We ran vdW-DF-cx on RuIr2NbO8 [Cmm2] (+0.8% uniaxial strain along [001]) and found that its magnetic moment per atom is 0.00 μB per atom. When CoNi2 [P-3m1] is calculated with r²SCAN+rVV10, the magnetic moment per atom is 1.07 μB per atom. When layered MnLi2O3 (+1.5% biaxial strain in the (001) plane) is calculated with vdW-DF, the magnetic moment per atom is 0.00 μB per atom. We ran PBEsol on manganese orthotitanate [No. 227] (at 10 GPa) and found that its magnetic moment per atom is 1.41 μB per atom. Experiment gives Mn2TiO4 (inverse spinel, Fd-3m) at ambient pressure a saturation moment per atom of 0.071 μB (0 K). When InCo6AlN2 [No. 123] is calculated with PBE, the magnetic moment per atom is 0.46 μB per atom. When RbKNiAs2 [Cmcm] is calculated with PBE, the magnetic moment per atom is 0.00 μB per atom. We ran PBE on ordered Co3P0.5As1.5 [No. 36] and found that its magnetic moment per atom is 0.12 μB per atom. When Sr6V5O15 [P1] is calculated with PBE+U, the magnetic moment per atom is 0.27 μB per atom. We ran r2SCAN on MnCdTe2 [No. 164] and found that its magnetic moment per atom is 1.25 μB per atom. We ran PBEsol on Cu2Br3 [R-3c] and found that its magnetic moment per atom is 0.09 μB per atom. We ran WC on MnCdSeTe [P3m1] and found that its magnetic moment per atom is 1.22 μB per atom. We ran r2SCAN on TaTiO4 [No. 65] and found that its magnetic moment per atom is 0.13 μB per atom.